Calculated properties

- Ni7Cu2 (space group P-31m): PBEsol transverse sound velocity vt of the polycrystalline aggregate 3.155 km/s, elastic Debye temperature θD 478.9 K
- L12 Fe3Ga, under uniaxial strain of +1% in the [110] direction: optB88-vdW+SOC theoretical E_gap 0.0 eV